DFT results

Crystal; Space group; System; Theory; Remark; Computed band-gap energy [eV]
Ti₃Pd₅; P4/mmm, tetragonal; +2.4% uniaxial strain along [100], other dimensions held; HSE03; -; 0.0
Cu₂SiS₄; I4̄2m, tetragonal; -; PBEsol+DMFT; -; 0.0
Ta₃Ag₂; I4/mmm, tetragonal; -; TM; -; 0.0
C₁₄H₈Hg₂I₄S₆; P1̄, triclinic; +2.25% biaxial strain in the (001) plane; r²SCANh; -; 2.7
TiMoS₂Te₂; P6̄m2, hexagonal; on the lattice of HfMoS2Te2; rev-vdW-DF2; -; 0.0
C₁₆H₂₂O₈; P1̄, triclinic; at 1 GPa; GW (G0W0@r²SCAN); -; 5.3
1T-VS2; P-3m1; -1.5% biaxial strain in the (10-10) plane, other dimensions held; rev-vdW-DF2; -; 0.0
Ag₄TeF₂; I4/mmm, tetragonal; -; HSE06+D3; -; 2.5
Ge₆SSe₄Te; Cm, monoclinic; at 4.5 GPa; vdW-DF-cx; doubtful: the gap is so narrow that the bands may be crossed or inverted; 0.1
NaZnI₃; C2/m, monoclinic; -; GW (G0W0@r²SCAN); -; 4.4
ordered Sn₀.₅Si₀.₅O₂; Cmmm, orthorhombic; -; LDA (VWN); -; 2.1
BaNa₆Sb; R3̄m, rhombohedral; -; WC; -; 0.0